First-principles data

- OH-terminated α-cristobalite SiO2(101) with 4.9 single Si-OH groups per nm², band of the Si-O stretch of OH bonded to Si (mixed with the symmetric N-C stretch of CH3 bonded to N; the higher in wavenumber of 2 such; 2 modes per cell) at the reacting site after the step O-H* + Mo(NMe2)4 → O-Mo(NMe2)3* + HNMe2, 1.6 nm² surface cell: r²SCAN+rVV10 (remark: the product may have lower forms) average length of the stretching bonds 1.615 Å, Cartesian IFC between the bonded atoms in the bond direction 27.1 eV/Å², share of the assigned vibration in the band 42 %